DFT results

crystal	case	functional	remark	result
unsupported 7-cation-layer (011) slab cleaved from ferroelectric o-ZrO2 (Pca21)	bare slab, polar direction along c	PBEsol on r2SCAN+rVV10 geometries	not checked against measurements; includes the effect of the field from its faces' net charge; it may have no barrier to the lower form; only metastable	excess energy per surface area (mean of both faces, relative to the crystal) 1.607 J/m²; energy relative to the bulk monoclinic (P21/c) phase 594.2 meV per cation
T-phase (P42/nmc) HfO2 (001) film with 2 layers of metal ions and vacuum on both sides	both surfaces with 2 × (2 F in place of one O) per 25 Å² cell each, indexed to a 3.6 Å × 3.6 Å × 5.2 Å cell	r2SCAN on r2SCAN+rVV10 geometries	not checked against measurements; the film left that phase as it relaxed, and what it became depends on the search	excess energy per surface area (mean of both faces, relative to the crystal and free HF and H2O at 0 K) -1.564 J/m²; energy relative to the bulk monoclinic (P21/c) phase and free HF and H2O at 0 K -1093.5 meV per cation; magnitude of the difference between its faces' vacuum levels 0.00 eV